DFT results

| Formula | Space group | Case | Functional | Ionization potential (IP) [eV] | experiment |
|---|---|---|---|---|---|
| monoclinic AcHO2 | No. 11 | (100) surface, slab thickness = 4.3 Å | PBEsol | 4.58 | - |
| trigonal SrRu2O6 (strontium ruthenium oxide) | No. 162 | (10-11) surface, slab thickness = 6.8 Å | r²SCAN | 4.77 | - |
| LaVO4 | P4/nbm | (100) surface, 11.5 Å film | LDA | 7.20 | - |
| monoclinic Rb2Cd2SSe2 | No. 12 | (110) surface, slab thickness = 8.1 Å | HSE06 | 4.76 | - |
| intermetallic Sr2Sn | - | (001) slab, ~10 Å thick, outermost Sr replaced by Ca | HISS | 3.00 | - |
| trigonal ordered Hg0.25Zn0.75S | No. 156 | (11-20) surface, slab thickness = 3.9 Å | r2SCAN+rVV10 | 6.27 | - |
| hexagonal AcAt3 | No. 176 | (0001) surface, slab thickness = 7.4 Å | PBEsol | 5.48 | - |
| monoclinic Sr3RuC4 (strontium ruthenium carbide) | No. 12 | (010) surface, slab thickness = 3.7 Å | PBEsol | 1.99 | - |
| trigonal Ca2PbI6 (calcium lead iodide) | No. 162 | two-dimensional (2D) nanosheet, 2-layer | LDA | 6.64 | - |
| orthorhombic KCNS | No. 57 | (010) surface, slab thickness = 13.1 Å | LDA | 6.18 | - |
| orthorhombic TlCO2H | No. 52 | (001) surface, slab thickness = 8.7 Å | HSE06 | 6.99 | - |
| monoclinic ScInZnSe3 (scandium indium zinc selenide) | No. 11 | (010) surface, slab thickness = 5.8 Å | TASK | 4.81 | - |
| monoclinic As2O3 | No. 5 | two-dimensional (2D) nanosheet, 1 ML | r2SCAN+D3(BJ) | 6.28 | - |
| SrCF | C2/m | (010) surface, 8.1 Å film | HSE06 | 5.48 | - |
| wurtzite CdTe | P63mc | (10-10) surface, 15.8 Å film | r²SCAN | 5.54 | CdTe (phase not stated): ionisation energy 5.78 eV (p-type, quoted as hole affinity) |
| HfS | I41md | (110) surface, 8.3 Å film | r2SCAN+D3(BJ) | 2.80 | - |
| lautite (CuAsS) | No. 62 | (110) surface, slab thickness = 5.3 Å | r²SCAN | 5.46 | - |
| PbAl2ZrO6 | P-3m1 | (11-20) surface, 3.4 Å film | HISS+SOC | 6.14 | - |
| Cs2MgBr4 | I4/mmm | (100) surface, 10.7 Å film | HSE06 | 6.13 | - |
| monoclinic AgSbS2 | No. 13 | (100) surface, slab thickness = 9.8 Å | MS1 | 5.23 | - |
| LaHCl2 | R3m | sheet, 1 layer | r2SCAN+D3(BJ) | 7.92 | - |
| HgZnS2 | Pmc21 | (010) surface, 20.7 Å film | PBEsol | 5.67 | - |
| orthorhombic MgZn4S4Se | No. 44 | (100) surface, slab thickness = 5.8 Å | BEEF-vdW | 5.93 | - |
| CdMn2Br6 | C2/m | sheet, 1 layer | r2SCAN+rVV10 | 6.61 | - |